{"compound": "cubic Sr2HfTiO6", "space_group": "Fm-3m", "method": "WC", "remark": "doubtful: it includes the strain energy of another functional's geometry", "mixing energy relative to SrTiO3 and SrHfO3 in the Pm-3m structure [meV per atom]": 3.907}